Computed values

Ag3TaSSe3 (R3m) was studied in r2SCAN meta-GGA, where its hole eff. mass (directional harmonic avg.) equals 0.693 m₀, its Voigt–Reuss–Hill shear modulus equals 10.20 GPa, its Young's modulus (Voigt–Reuss–Hill average) equals 26.55 GPa, its c11 equals 34.10 GPa, its c12 equals 13.42 GPa and its c13 equals 18.18 GPa. Within r2SCAN meta-GGA, triclinic Rb2Li2SiO4 (P-1) (remark: doubtful: two programs disagree under PBEsol) is found to have a hole eff. mass (directional harmonic avg.) of 4.382 m₀. Within BLYP, Mg2AgInSe4 (Cm) (remark: doubtful: the gap is so narrow that the bands may be inverted) is found to have a hole eff. mass (directional harmonic avg.) of 0.732 m₀. Within r2SCAN meta-GGA, rhombohedral LiLa2TaO6 (R-3) is found to have a hole eff. mass (directional harmonic avg.) of 1.400 m₀. Within rVV10, monoclinic WMo2S4Te2 (Cm) is found to have a hole eff. mass (directional harmonic avg.) of 1.003 m₀, a Voigt–Reuss–Hill shear modulus of 29.38 GPa, a Young's modulus (Voigt–Reuss–Hill average) of 73.79 GPa and a Poisson's ratio (Hill) of 0.256. rhombohedral Na2LiRh3S6 (R-3) was studied in r2SCAN meta-GGA, where its hole eff. mass (directional harmonic avg.) equals 1.362 m₀, its Voigt–Reuss–Hill shear modulus equals 40.53 GPa, its Young's modulus (Voigt–Reuss–Hill average) equals 103.1 GPa, its formation energy referenced to the P-3m1 phases of LiRhS2 and NaRhS2 equals 11.74 meV atom⁻¹, its Poisson's ratio (Hill) equals 0.272 and its longitudinal wave velocity of the polycrystalline aggregate equals 5.386 km s⁻¹. Within DFT (PBEsol), rhombohedral Cs3K2LiBi2 (R-3m) (remark: doubtful) is found to have a hole eff. mass (directional harmonic avg.) of 1.323 m₀. Within vdW-DF-C09, orthorhombic Cu2Al4AsPSe4 (C222) is found to have a hole eff. mass (directional harmonic avg.) of 0.400 m₀ and a formation energy referenced to the I-4m2 phases of CuAl2AsSe2 and CuAl2PSe2 of 0.319 meV atom⁻¹. Within r2SCAN meta-GGA, monoclinic In2GaAlS6 (C2/c) is found to have a hole eff. mass (directional harmonic avg.) of 2.523 m₀. A two-dimensional crystal of monoclinic Hf2ZrSnS8 (C2/m) (thickness of 3 layers) was studied in r2SCAN+D3(BJ)-ATM+SOC, where its hole eff. mass (directional harmonic avg.) equals 0.369 m₀. A two-dimensional crystal of In2Te5(II) (number of layers: 1) was studied in vdW-DF-cx, where its hole eff. mass (directional harmonic avg.) equals 0.813 m₀. A sheet of TiSnPtSe6 (P312) (1 layer) was studied in r2SCAN+rVV10, where its hole eff. mass (directional harmonic avg.) equals 0.276 m₀. Li6Be3SiGe2 (Imm2) was studied in r2SCAN meta-GGA, where its hole eff. mass (directional harmonic avg.) equals 0.117 m₀, its Voigt–Reuss–Hill shear modulus equals 59.93 GPa, its Young's modulus (Voigt–Reuss–Hill average) equals 136.4 GPa, its highest phonon frequency at q = 0 for the cell used in the calculation equals 504.8 1/cm, its formation energy referenced to the F-43m phases of Li2BeSi and Li2BeGe equals -0.067 meV atom⁻¹ and its Poisson's ratio (Hill) equals 0.138. CoTeI (P21/m) was studied in TASK, where its hole eff. mass (directional harmonic avg.) equals 1.320 m₀. monoclinic CsAsF4 (C2) was studied in r2SCAN+SOC (remark: doubtful), where its hole eff. mass (directional harmonic avg.) equals 5.984 m₀. Within r2SCAN+D3(BJ), monoclinic ZnBi2F8 (C2/m) is found to have a hole eff. mass (directional harmonic avg.) of 1.425 m₀. monoclinic BaCaZnNSb (P2_1/m) was studied in r2SCAN meta-GGA, where its hole eff. mass (directional harmonic avg.) equals 0.233 m₀ and its formation energy referenced to the P21/m phases of Ca2ZnNSb and Ba2ZnNSb equals -12.73 meV atom⁻¹. Within DFT (PBEsol), monoclinic BeMg2Te2Se (Cm) is found to have a hole eff. mass (directional harmonic avg.) of 0.447 m₀. monoclinic Al3InBr12 (C2) was studied in r2SCAN+D3(BJ), where its hole eff. mass (directional harmonic avg.) equals 1.390 m₀ and its formation energy referenced to the C2/m phases of InBr3 and AlBr3 equals 5.830 meV atom⁻¹. Within DFT (PBEsol), tetragonal Mg5Se4Te (I-4m2) is found to have a hole eff. mass (directional harmonic avg.) of 0.705 m₀, a Voigt–Reuss–Hill shear modulus of 14.06 GPa, a Young's modulus (Voigt–Reuss–Hill average) of 38.24 GPa, a c11 of 69.70 GPa and a c12 of 27.52 GPa. Within LAK, rhombohedral CdPbO3 (R-3) is found to have a hole eff. mass (directional harmonic avg.) of 2.038 m₀. Within DFT-LDA, monoclinic Cs2CdAsH (P2_1/m) (remark: doubtful) is found to have a hole eff. mass (directional harmonic avg.) of 3.002 m₀. Within DFT (PBEsol), AgNi2GaF8 (Cmmm) (remark: doubtful: the gap is so narrow that the bands may be inverted) is found to have a hole eff. mass (directional harmonic avg.) of 2.938 m₀. monoclinic Hf3Zr2S6Se4 (Cm) was studied in vdW-DF-C09, where its hole eff. mass (directional harmonic avg.) equals 0.625 m₀.